DFT results

Ho2CdTe4 (Fd-3m, No. 227) by Boltzmann equation in r2SCAN -> max/min LTC anisotropy at room temperature (DFT-r2SCAN + BTE) 1.00, κ_lat along the lowest-conductivity axis (T = 300 K, BTE, r²SCAN) 2.33 W/m-K, mean phonon Γ/ω (r2SCAN, 300 K) 1.8 %, isotropic average of the lattice thermal conductivity tensor at room temperature (Boltzmann transport, r2SCAN meta-GGA) 2.33 W/m-K
HfGe (Pnma, No. 62) by G0W0@r2SCAN -> G0W0 electron lifetime at 2 eV 12.4 fs, G0W0 electron inelastic scattering length at 2 eV 6.3 nm, G0W0 electron inelastic scattering length at 5 eV 0.8 nm, inelastic lifetime τ of 2 eV holes in the G0W0 approximation 12.0 fs, inelastic mean free path (IMFP) of 2 eV holes from G₀W₀ 4.3 nm
sodium zinc orthosilicate (Na2ZnSiO4) (Pc, No. 7), temperature: 300, mass of: Na, mass: 107.9 by Boltzmann equation in PET-MAD, on a structure that the potential relaxed and DFT didn't, with Na's mass set to 107.9 -> relative coherence contribution to the lattice thermal conductivity at room temperature (BTE, machine-learned potential, mass of one element modified) 6.47 %, four-phonon scattering fraction for heat-carrying phonons at room temperature (BTE, MLIP, one element's mass changed) 9.5 %, phonon MFP at 50% κL accumulation at room temperature from the MLIP-based BTE with the atomic mass of one element modified 60.1 nm, a-axis phonon thermal conductivity κph at room temperature (Boltzmann transport, machine-learned force field, one element's mass artificially changed) 2.66 W/m-K, lattice thermal conductivity along the b axis at room temperature from the Boltzmann transport equation using a machine-learning potential with the atomic mass of one element changed 2.53 W/m-K, c-axis κL at room temperature (MLIP, phonon BTE, one element's mass modified) 3.71 W/m-K
Cu2BeSiTe4 (I-42m) by r²SCAN -> volume per atom 25 Å^3/atom
Na2MgSnTe4 (C2) by Boltzmann equation in r2SCAN+rVV10 -> average frequency-normalised phonon broadening at room temperature from r2SCAN including dispersion interactions 10.8 %
CaAg2Ga (Pnma, No. 62), (2 0 1) facet by r²SCAN -> surface energy per unit area 0.9 J/m^2
Ti6N5 (C2/m, No. 12) by isotropic Eliashberg theory in r2SCAN -> superconducting Tc within the isotropic approximation to Eliashberg theory 3.1 K
MgSO4 (Cmcm) by DD-RSH-CAM -> calculated band gap 10.7 eV